Computed values

compound & system & theory & remark & shortest interfacial Si–Ir bond, adsorbate Si to surface Ir [Å] & shortest interfacial H–Ir bond, adsorbate H to surface Ir [Å] & longest C-H bond length in the adsorbate [Å] & d(C–Si) in the adsorbate [Å] & longest Si-H bond length in the adsorbate [Å] \\
\hline
SiH2CH3 adsorbed on Si-terminated IrSi(011) (axes b < a < c) precovered with 8.9 CH3 per nm² & in-plane cell area 1.57 nm² & rev-vdW-DF2 & the layer has a lower arrangement that the search missed & 2.34 & 1.68 & 1.10 & 1.91 & 1.78 \\